r2SCAN ΔSCF on HSE06 geometries predicts that an Al atom (bonded to 3 O at 1.79 to 1.81 Å and 1 Al at 2.46 Å; 1.6 Å from the defect's centre; 6.9 Å into the amorphous Al2O3 from the other interface) at an O vacancy (charge 0; 6.7 Å into the amorphous Al2O3 from the interface) in a stack of Al2O3 on (001)-oriented Si (remark: atoms' shifts narrowly missed their lab check; one small model of the interface; includes a wider rearrangement of the stack; the frozen core made Al's shifts 12% off in test molecules) has a change in the same atom's Al 2p binding energy on introducing the defect of -0.96 eV.
RPBE//r2SCAN+rVV10 gives the reaction N-H* + SiH3(NiPr2) → N-SiH3* + HNiPr2 (first ligand exchange) on GaN(10-10) with NH2 and H coadsorbed on all surface Ga and N sites, respectively (one per site) (A_cell = 0.99 nm²) (remark: r2SCAN+rVV10 missed its lab check on barriers; a higher saddle may lie on the way) an activation energy from the adsorbed state of 1.42 eV, a TS energy relative to isolated reactants of 1.79 eV, an activation barrier for the reverse reaction, starting from the adsorbed products of 1.29 eV and an effective barrier with desorption included (largest climb from any state to a later one along the reaction path) of 1.79 eV.
r2SCAN predicts that an O atom (bonded to 1 Ga and 3 Zn; 2.31 Å from the defect) at interstitial H (charge -1; as H on metal; nearest metals Ga at 1.5 Å, Zn at 2.1 Å, Ga at 2.7 Å, Zn at 2.9 Å and Ga at 3.1 Å) in a-GaZnO (Ga:Zn = 1:1) (remark: not checked against measurements; a learned potential made the glass; usually not the lowest form at this charge; without the cell's charged background, about 0.2 eV higher per unit of positive charge; with the core hole its sign may differ) has an initial-state O 1s core-level binding energy shift relative to the O average in the defect-free film of 0.03 eV and an initial-state O 1s core-level binding energy shift relative to the same atom in the defect-free structure of -0.07 eV.
HSE06//r2SCAN+rVV10 predicts that the reaction I(g) → I(surface) on clean p(2×2)-reconstructed Ge(100) surface with asymmetric (buckled) dimers after uptake of 6.3 I atoms/nm² (1.28 nm² slab cell) (remark: r2SCAN+rVV10 missed its lab check on metals) has a mean differential reaction energy over the range from zero to this coverage of -2.37 eV.
r2SCAN predicts that MnP-type NiSi with Cu substituted on Ni sites at the (111) twin boundary (solute on the roomiest Ni site, 1.14 nm² of boundary per solute atom) (remark: not checked against measurements) has an impurity segregation energy with respect to a substitutional lattice site in bulk NiSi (negative if bound) of -0.47 eV.
RPBE//r2SCAN+rVV10 predicts that the reaction Zr(CH3COO)4* + 4 H* (on O) → Zr vacancy holding 4 H + Zr(CH3COO)4(g) at a top Zr atom (originally bonded to 6 O) on bare monoclinic ZrO2(-111) (1.33 nm² cell) (remark: not checked against measurements; a state may be metastable) has an etch product desorption energy of 0.51 eV.
r2SCAN gives 4H-SiC (P63mc) with Be on 6.25% of the C sites (3.0×10²¹ cm⁻³) (periodic array of neutral dopants, site beside 4 Si (quasi-cubic), at the undoped r2SCAN lattice, site symmetry 3m) (remark: not checked against measurements; another form is close in energy, and other methods may prefer it) a c-axis lattice strain upon cell relaxation of 1.812 %, an in-plane lattice strain (⊥ c) on relaxing the cell of 0.475 %, a linear lattice strain per unit dopant concentration of 3.04 Å3 and a theoretical lattice-strain component of ΔE_g upon doping of -0.066 eV.
HSE06 on r2SCAN geometries gives a Ga atom (bonded to 4 O; 3.55 Å from the defect) (the higher in coupling of 2 such) at interstitial H (charge +1; as a hydroxyl; nearest metals Zn at 2.4 Å, In at 2.5 Å, Zn at 2.6 Å, Ga at 2.8 Å and Zn at 3.5 Å) in amorphous multicomponent oxide with In, Ga and Zn cations in a mole ratio of 1:3:2 (remark: such values missed their lab check; a learned potential made the glass) a ⁷¹Ga quadrupolar coupling constant C_Q of 11.6 MHz.
HSE06 gives a C atom occupying an O lattice site (C_O) in α-niobium dioxide (space group I4_1/a) (16f site, CN = 3 (Nb), mean bond length 2.04 Å, with elemental-phase reservoirs) (remark: a lower state may be missing; not checked against measurements) an E_form (E_F at midgap) of 5.70 eV, a most stable charge state with the Fermi level at midgap of 0.00 e, a defect formation energy ΔH_D,q (q = 0, E_F = E_V) of 5.70 eV, a defect formation energy ΔH_D,q (q = -1, E_F = E_V) of 6.70 eV and a defect formation energy ΔH_D,q (q = -2, E_F = E_V) of 7.75 eV.
LAK on r2SCAN geometries predicts that an O atom (bonded to 2 In, 1 Ga and 1 Zn; 2.64 Å from the defect) at an O vacancy with one H 2.9 Å away (charge -1; as H on metal; the missing O was bonded to 2 In, 1 Ga and 1 Zn; the metals nearest to the vacant site are In at 1.4 Å, Ga at 1.7 Å, In at 2.5 Å, Zn at 2.5 Å and In at 3.6 Å) in amorphous multicomponent oxide with In, Ga and Zn cations in a mole ratio of 3:1:1 (remark: such values missed their lab check; a learned potential made the glass; metals trap two of the electrons, and in HSE06 such forms are almost never as stable as charge +1) has a ¹⁷O NMR quadrupolar coupling parameter C_Q of -2.83 MHz.
HSE06 gives Si on As's site next to a vacancy of As in zinc-blende GaAs (space group F-43m) (net spin 1 μB at charge +1 and 0 μB at charge 0) (remark: one charge is never the lowest (negative U)) a transition level ε(1+/0) measured from the VBM of 0.10 eV and a transition level ε(1+/0) measured down from the CBM of 1.25 eV.
PBEsol on rescaled r2SCAN geometries predicts that a free-standing 1.55 nm thick (111) film of NiSi2 (space group Fm-3m) (15 atomic layers, both faces Si-terminated and cut 0.78 Å above the next Ni layer, 300 K, current along [10-1]) (remark: not checked against measurements) has a bulk-normalized conductivity (CRTA, same τ as bulk) of 0.824.
r2SCAN predicts that an O atom (bonded to 1 In, 1 Ga and 2 Zn; 3.85 Å from the defect) at interstitial H (charge -1; as H on metal; nearest metals Ga at 1.6 Å, Ga at 2.0 Å, Ga at 2.9 Å, In at 3.0 Å and Zn at 3.3 Å) in amorphous multicomponent oxide with In, Ga and Zn cations in a mole ratio of 1:3:6 (remark: such values missed their lab check; a learned potential made the glass; usually not the lowest form at this charge) has a ¹⁷O NMR quadrupolar coupling parameter C_Q of 2.31 MHz and an asymmetry η_Q of the quadrupole coupling tensor of 0.61.
rev-vdW-DF2//r2SCAN+rVV10 gives the etch step (*Si)(*SiH)2Si• + Br2(g) → (*Si)(*SiH)2SiBr + Br(g) (the dangling bond taking Br from Br2) on slab of Si(110) whose top-layer atoms are each capped with one H (A_cell = 1.25 nm²) (remark: r2SCAN+rVV10 missed its lab check on barriers; no saddle was found; semilocal DFT tends to lower or remove radicals' barriers) an effective barrier (largest energy rise from an earlier to a later state along the pathway, including desorption) of 0.62 eV.
r2SCAN ΔSCF on r2SCAN+rVV10 geometries predicts that a surface O atom (bonded to H and 2 Ti; donating an H bond to O; 1.2 Å below the adsorbate-free surface's top heavy atom; one of 2 alike) beside the adsorbed product of the step O-H* + Zr(NMe2)4 → O-Zr(NMe2)3* + HNMe2 on hydroxylated anatase TiO2(001) surface (4.7 terminal OH/nm²) (areal coverage of 0.78 per square nanometer) (remark: its lab check passed, but had no case like this; the real surface's full reconstruction is left out; the product may have lower forms) has a binding energy E_b of the oxygen 1s level with respect to the vacuum level of the surface without adsorbates (calibrated to one measured line) of 536.62 eV, a ΔBE(O 1s) vs. the substrate peak of 0.97 eV, an O 1s initial-state shift vs. the substrate line of 0.05 eV and a final-state component of the O 1s CLS (referenced to the substrate line) of 0.92 eV.
ωB97M-V/C-PCM//B3LYP-D4 gives Ge–Ge bond scission in GeH2(OH)-GeH3 (Ge cluster model) by aqueous OH⁻ in the presence of N(CH3)4⁺ (with 3 extra water molecules treated explicitly, 1 mol L⁻¹ preassembled etchant, via an associative pathway) (remark: this method missed its lab check) a relative Gibbs energy of the pre-reactive complex (25 °C, separated reactants as zero) of 1.4 kJ/mol, a Gibbs free energy of the first transition state (Ge-O bond formation and H transfer) relative to the separated reactants at 25 °C of 25.8 kJ/mol, a free energy of intermediate 1 (adduct) at 25 °C with respect to the separated reactants of 19.1 kJ/mol, a Gibbs free energy ΔG at 25 °C of the second transition state, in which the Ge–Ge bond breaks, referenced to infinitely separated reactants of 41.3 kJ/mol, a relative Gibbs energy ΔG of INT2 (bond cleaved, incoming group bound to the central atom, 25 °C, separated reactants as zero) of 26.6 kJ/mol and a TS3 free energy referenced to the free reactants (H transfer, 25 °C) of 53.2 kJ/mol.
r2SCAN gives interstitial H in amorphous Sn-Zn oxide (Sn:Zn = 1:2) (154-atom sample no. 3) (remark: a learned potential made the glass; the activation energy is too high, to judge by measurements on In-Ga-Zn oxides) a long-range diffusion barrier relative to the most stable site, q = +1 of 1.18 eV.
PBEsol + non-self-consistent spin-orbit coupling on rescaled r2SCAN geometries gives a free-standing 0.44 nm thick (10-10) film of Pd2Al3 (space group P-3m1) (4 atomic layers, both faces Al-terminated, 300 K, current along [1-210]) (remark: not checked against measurements; very sensitive to the Fermi level) a Sharvin conductance per unit width of 2.77 G₀/nm, a ballistic conductance per unit cross-sectional area of 0.490 ×10¹⁵ S/m², a ballistic G/A as a fraction of the bulk value of 0.883 and a bulk-normalized conductivity (CRTA, same τ as bulk) of 0.568.
LC-ωPBE-D3(BJ)/SMD//B3LYP-D4 gives the aqueous cleavage of the Si-O bond of Si(CH3)2-O in the ring Si(CH3)2O(SiH2O)3 (a cluster model of a low-k organosilicate) by HF (3 further explicit waters, etchant at 1 mol/L, associative path) (remark: this method missed its lab check; in ωB97M-V/SMD it lies below a neighboring minimum, so is no barrier from that side) a ΔG_TS1 vs. isolated reactants (Si–F bond making plus 2 H transfers, T = 25 °C) of 96.5 kJ/mol and a free energy of the second transition state (Si–O bond breaking and 2 hydrogen transfers) with respect to the isolated reactants at 25 °C of 88.5 kJ/mol.
r2SCAN predicts that a W substitutional (W_C) in diamond (carbon) (M_tot = 1 μ_B at q = +1, M_tot = 2 μ_B at q = 0) (remark: this method missed its lab check) has a transition level ε(1+/0) measured from the VBM of 0.74 eV and a transition level ε(1+/0) measured down from the CBM of 3.62 eV.
binary-encounter-Bethe (BEB) theory on Hartree-Fock orbitals with an ωB97M-V threshold predicts that gaseous Ge(NHMe)4 (name: tetrakis(methylamino)germane) (remark: this method missed its lab check) has a peak total electron-impact ionisation cross-section of 24.0 Å².
binary-encounter-Bethe (BEB) theory on G0W0 levels//ωB97X-D3(BJ) gives gaseous Se(SMe)2 (name: bis(methanethiolato)selenium) (remark: this method missed its lab check) a peak total electron-impact ionisation cross-section of 19.1 Å².
harmonic transition-state theory on optB88-vdW//rev-vdW-DF2 predicts that N2O* → N2* + O* on Ir(111) precovered with 2.9 CH2CHCH2/nm² (slab cell with a surface area of 1.03 nm²) (remark: the same calculation in rev-vdW-DF2 missed its lab check on clean surfaces' barriers) has a log10 k_fwd (s⁻¹) at 200 °C of 13.0, a log10 k_fwd (s⁻¹) at 300 °C of 13.1, a log10 k_fwd (s⁻¹) at 400 °C of 13.1, a log10 of the reverse rate coefficient in s⁻¹ per surface site at 300 °C, for unit coverages of the reacting species of -4.4 and a log₁₀ of the reaction probability per gas-surface collision at 300 °C, without blocking by the layer of 0.0.
LAK on r2SCAN geometries gives GaAs (F-43m) with Zr on 1.56% of the Ga sites (3.4×10²⁰ cm⁻³) (periodic array of neutral dopants, at the undoped r2SCAN lattice, no spin-orbit coupling) (remark: not checked against measurements) a mean energy of the minority-spin Zr d level in the conduction band above the valence band edge of 2.07 eV, an E_min − E_VBM of the minority-spin Zr d level in the conduction band of 1.91 eV, a top of the spin-minority Zr d states lying in the conduction band relative to the valence band maximum of 2.21 eV, an occupied fraction of the Zr d-derived minority-spin level inside the conduction band of 0.0 % and a Zr-projected weight of the minority-spin Zr d level within the conduction band of 48 %.
r2SCAN predicts that an O atom (bonded to 3 In and 1 Ga; 2.72 Å from the defect) at interstitial H (charge -1; as a hydroxyl; nearest metals Ga at 2.3 Å, Ga at 2.5 Å, In at 2.6 Å, In at 3.1 Å and In at 3.2 Å) in amorphous multicomponent oxide with In, Ga and Zn cations in a mole ratio of 3:2:1 (remark: not checked against measurements; a learned potential made the glass; metals trap two of the electrons, and in HSE06 such forms are almost never as stable as charge +1; includes a lasting rearrangement of the glass; without the cell's charged background, about 0.2 eV higher per unit of positive charge; with the core hole its sign may differ) has an initial-state O 1s core-level binding energy shift relative to the O average in the defect-free film of -0.03 eV and an initial-state O 1s core-level binding energy shift relative to the same atom in the defect-free structure of -0.24 eV.
HSE06 predicts that a Cr atom occupying an In lattice site (Cr_In) in indium phosphide (InP) (energetically preferred configuration in each charge state) has a relaxation volume ΔV_rel of the -1 charge state, Fermi energy at the valence band edge of -7.5 Å3, a relaxation volume (charge state -1, electron reservoir at the CBM) of -21.7 Å3, a (dE_f/dε_∥)_min over orientations, (001) biaxial strain, tension positive, q = -1, E_F = E_VBM of -26 meV/%, a largest (most positive) strain derivative of the formation energy among defect orientations, (001) biaxial tension, charge state -1, Fermi level at the valence band maximum of 58 meV/%, a rate of change of the formation energy with uniaxial-stress tensile strain along [110], q = -1, Fermi energy at the valence band edge, lowest value over orientations of -13 meV/% and an upper limit over orientations of the formation energy vs. tensile strain slope, uniaxial stress along [110], charge -1, Fermi energy at the valence band edge of 29 meV/%.
rev-vdW-DF2 gives the reaction Ru(acac)2(CO)2* + O* → Ru(acac)(CO)2* + CH3C(O)2CHC(CH3)O* on Ru(10-15) (acac: acetylacetonate) (remark: the barrier may be far too high, as the path may not begin at the reactant's lowest pose; DFT didn't follow the whole path) a ZPE correction to E_a,fwd of -0.11 eV.
LAK on r2SCAN geometries gives a Zn atom (bonded to 4 O; 2.85 Å from the defect) at interstitial H (charge -1; as H on metal; nearest metals Zn at 1.7 Å, In at 1.9 Å, In at 2.8 Å, Zn at 2.8 Å and Zn at 2.9 Å) in a-InZnO (In:Zn = 1:5) (remark: such values missed their lab check; a learned potential made the glass; usually not the lowest form at this charge) a C_Q(⁶⁷Zn) of -20.2 MHz.
PBEsol gives vacancy-compensated La-doped Pca2₁ ZrO2, La on 6.25% of cation sites and vacancies on 1.56% of O sites (lattice-matched to the polar phase's (111) plane under +1% biaxial strain, own minimum-energy orientation, cation disorder from a single Zr30La2O63 SQS) (remark: not checked against measurements) a relative energy (polar Pca2_1 film = 0) of 0.0 meV per formula unit.
HSE06 predicts that a Si atom occupying a B lattice site (Si_B) in boron nitride (BN) (space group F-43m) (charge state 0, total spin 1/2, approximate point group C3v) (remark: this charge is never the stable one; the cell is far too small for this state) has a total boron spin population of 0.69 electrons, a total nitrogen spin population of 0.26 electrons and a total silicon spin population of 0.04 electrons.
r2SCAN predicts that the P_Si–H complex near the interface between SiO2 and the polar faces of 4H-SiC (5.8 Å deep in 4H-SiC, interface 1, Si-face (0001) 4H-SiC/SiO2) (remark: one site in one model; the passivant doesn't stay bonded at the defect; the same calculation in HSE06 missed its lab check) has a (+2/0) charge transition level above the VBM of 4H-SiC of 1.00 eV.
HSE06 + transition-state theory with r2SCAN prefactors predicts that V_O in a-Ga-Zn-O (Ga:Zn = 5:1) (mean value over samples) (remark: a learned potential made the glass; not checked against measurements) has a log10 D (cm²/s) at 100 °C, q = +2 of -23.6 and a log10 D (cm²/s) at 200 °C, q = +2 of -18.9.